First-principles data

LAK ΔSCF on r²SCAN geometries gives an O atom (bonded to 4 Hf at 2.15 to 2.74 Å; 2.0 Å from the defect's centre; 3.9 Å into the monoclinic HfO2(010) from the electrode's outer plane) at an O vacancy (4.4 Å into the monoclinic HfO2(010) from the electrode's outer plane) in a stack of monoclinic HfO2(010) between W(110) electrodes (remark: atoms' shifts narrowly missed their lab check; one small model of the interface; a lower structure may be missing; the shift's zero is unsure by a few tenths of an eV) an O 1s core-level binding-energy shift ΔE$_B$ from the mean peak position 3 to 5.5 Å from the metal in monoclinic HfO$_2$(010) with the defect absent of 0.46 eV.

r²SCAN ΔSCF predicts that an O atom (neighbours Ga at 1.82 Å (which has 4 O), In at 2.13 Å (3 O), In at 2.20 Å (6 O); 2.95 Å from the defect) at an O vacancy with one H 2.7 Å away (charge -1; as H on metal; the missing O was bonded to 2 In and 1 Zn; the metals nearest to the vacant site are Zn at 1.7 Å, In at 1.7 Å, In at 2.3 Å, Zn at 3.2 Å and In at 3.3 Å) in amorphous InGaZnO4 of low density (5.53 g/cm³) (remark: not checked against measurements; a learned potential made the glass; metals trap two of the electrons, and in HSE06 such forms are almost never as stable as charge +1; without the cell's charged background, about 0.2 eV higher per unit of positive charge) has an O 1s core-level binding energy shift relative to the O average in the defect-free film of -0.36 eV.

HSE06 ΔSCF on r²SCAN+rVV10 geometries predicts that an O atom (in C2H5Cl2HfO2; bonded to H, C and Hf) of the adsorbed product of the step O-HfCl3* + glycol → O-HfCl2(OCH2CH2OH)* + HCl (earlier: HfCl4 binds at O-H and loses Cl as HCl) on α-cristobalite SiO2(101) with 4.9 single silanols per nm² (coverage 0.61 per nm²) (remark: not checked against measurements; the product may have lower forms) has a core-level O 1s binding-energy shift (relative to O bonded to H and C in gaseous glycol, a mean over 2 such atoms) of 1.38 eV.

r²SCAN ΔSCF on HSE06+D3(BJ) geometries predicts that an O atom (bonded to 3 Hf at 1.99 to 2.18 Å; 3.2 Å from the defect's centre; 6.3 Å into the amorphous HfO2 from the other interface) at an O vacancy (charge +2; 6.4 Å into the amorphous HfO2 from the interface) in a stack of amorphous HfO$_2$/monolayer WSe$_2$ stack (remark: atoms' shifts narrowly missed their lab check; one small model of the interface; includes a wider rearrangement of the stack; an unsure alignment; atoms move off their sites; the defect has rebonded away from its first site) has an O 1s CLS vs. the same atom with the defect absent of 0.50 eV.

PBEsol ΔSCF on r²SCAN+rVV10 geometries gives an O atom (in C5HF6O2, which has no bond to the surface; bonded to C; accepting an H bond from N; one of 2 alike) of reacted hexafluoroacetylacetone (enol) (split into C5HF6O2 (with no bond to the surface) and H (on N)) on GaN(0001) surface with 3/4 of the topmost Ga atoms terminated by NH$_2$ and the remaining 1/4 by NH$_3$ (coverage 0.95 per nm²) (remark: not checked against measurements; the slab has an unscreened polarization field; other products may be lower) a shift in O 1s binding energy from O bonded to C in gaseous Hhfac of -3.65 eV.

PBEsol ΔSCF on HSE06 geometries predicts that an O atom (bonded to 3 Hf at 2.01 to 2.07 Å; 2.1 Å from the defect's centre; 3.0 Å into the amorphous HfO2 from the interface) at interstitial H (charge -1; 2.9 Å into the amorphous HfO2 from the interface) in a stack of amorphous HfO$_2$/amorphous SiO$_2$ heterostructure (remark: atoms' shifts narrowly missed their lab check; one small model of the interface; includes a wider rearrangement of the stack) has an O 1s binding energy shift relative to the average inside the defect-free amorphous HfO$_2$ of -0.49 eV, an initial-state term of the O 1s XPS chemical shift, measured from the mean peak position within the amorphous HfO$_2$ layer of the model without the defect of -0.57 eV and an O 1s final-state shift, referenced to the mean peak position in the interior of the pristine amorphous HfO$_2$ of 0.08 eV.

HSE06 ΔSCF on r²SCAN geometries predicts that an O atom (of a hydroxyl; neighbours Ga at 1.88 Å (which has 5 O), Ga at 1.95 Å (4 O); H at 0.993 Å; 0.99 Å from the defect) at an O vacancy with two H 4.0 and 5.8 Å away (charge +2; as one H on metal and a hydroxyl; the missing O was bonded to 3 Ga; the metals nearest to the vacant site are Ga at 2.1 Å, Ga at 2.2 Å, Ga at 2.6 Å, Ga at 2.8 Å and Ga at 3.0 Å) in amorphous oxide of In and Ga in the atomic ratio 1:5 (remark: a learned potential made the glass; includes a lasting rearrangement of the glass; without the cell's charged background, about 0.2 eV higher per unit of positive charge) has an O 1s core-level binding energy shift relative to the O average in the defect-free film of 0.96 eV.

HSE06 ΔSCF predicts that an O atom (bonded to 1 O at 1.45 Å and 2 Ga at 2.00 to 2.15 Å; 3.5 Å from the defect's centre; 5.2 Å into the amorphous InGaZnO4 from the interface) at a Ga vacancy with added 2 H (charge +1; 2.1 Å into the amorphous InGaZnO4 from the interface) in a stack of amorphous SiO$_2$/amorphous InGaZnO$_4$ heterostructure (remark: atoms' shifts narrowly missed their lab check; one small model of the interface; includes a wider rearrangement of the stack; an unsure alignment; atoms move off their sites) has an O 1s CLS vs. the same atom with the defect absent of 2.07 eV.

LAK ΔSCF on r²SCAN geometries gives an O atom (neighbours Ga at 1.86 Å (which has 4 O), In at 2.14 Å (6 O), In at 2.32 Å (6 O), In at 2.39 Å (6 O)) in amorphous In-Ga oxide (In:Ga = 3:1) (defect-free, quenched sample 7) (remark: not checked against measurements; a learned potential made the glass) an O 1s core-level binding energy shift relative to the O average in the defect-free film of -0.01 eV.

HSE06 ΔSCF on r²SCAN geometries gives an O atom (neighbours Ga at 1.92 Å (which has 6 O), Ga at 2.04 Å (5 O), In at 2.12 Å (6 O), In at 2.28 Å (6 O)) in amorphous 1:4:1 indium-gallium-zinc oxide (defect-free, quenched sample 8) (remark: not checked against measurements; a learned potential made the glass) an O 1s core-level binding energy shift relative to the O average in the defect-free film of -0.29 eV.

r²SCAN ΔSCF predicts that an O atom (neighbours Zn at 2.07 Å (which has 4 O), In at 2.10 Å (5 O), In at 2.27 Å (4 O), In at 2.29 Å (6 O); 1.7 Å from the defect) at an O vacancy (charge +2; the missing O was bonded to 2 In and 2 Zn; nearest metals In at 2.0 Å, In at 2.2 Å, Zn at 2.6 Å, Zn at 2.9 Å and Zn at 3.1 Å) in amorphous 3:1:1 indium-gallium-zinc oxide (remark: not checked against measurements; a learned potential made the glass; includes a lasting rearrangement of the glass; without the cell's charged background, about 0.2 eV higher per unit of positive charge) has an O 1s core-level binding energy shift relative to the O average in the defect-free film of 0.55 eV.

HSE06 ΔSCF on r²SCAN geometries predicts that the Al$_\text{Hf}$–Sr$_\text{Hf}$ pair in monoclinic HfO$_2$ (charge -3, atom: O with 1 Al at 1.80 Å, 1 Hf at 2.01 Å and 1 Sr at 2.37 Å, 1.8 Å from the defect) (remark: such values missed their lab check) has an O 1s core-level shift relative to the same site in the perfect crystal of -1.53 eV and an O 1s core-level binding energy shift relative to the average over O sites in the perfect crystal of -1.79 eV.